Q: What does BEEF-vdW give for Na2AuBi in Cmcm?
A: The heat of formation is -0.37 eV per atom.

Q: What does DD-RSH-CAM give for RbBiSeTe in R3m?
A: The theoretical minimum direct band gap is 1.977 eV.

Task: estimate the HSE06 result for graphite (C) in P63/mmc (+1% uniaxial strain along [1-100]).
Answer: theoretical band gap 0.00 eV
As measured, unstrained C (graphite, P63/mmc) has a band gap of 0.0 eV (0 K).

Task: estimate the HSE06 result for Au2AsPO8 in C2 (remark: doubtful: it includes the strain energy of another functional's geometry).
Answer: ΔH_mix relative to AuPO4 (C2/c) and AuAsO4 (C2/c) 4.563 meV atom⁻¹

Task: estimate the r2SCAN result for SrCaO2 in Pnma.
Answer: conduction-band effective mass 0.44 m_0

Task: estimate the r²SCAN+D3(BJ) result for zinc-blende BeS in F-43m (+2% biaxial strain in the (111) plane, other dimensions held).
Answer: strain energy per atom 8.300 meV atom⁻¹ and direction-averaged in-plane stress σip (positive for tension) 4.811 GPa

Task: estimate the HSE06+BSE result for Ga3VO7 in R3m (biaxially strained by +2% in the (11-20) plane).
Answer: binding energy of the first direct exciton 1.618 eV, lowest optically allowed excitonic transition energy 3.752 eV and n(589 nm) with excitonic effects 2.062

Q: What does rVV10 give for TiZrTaS6 in P3m1?
A: The elastic stiffness constant C33 is 50.00 GPa, the elastic stiffness constant C44 is 12.63 GPa and the Hill-averaged Poisson ratio is 0.237.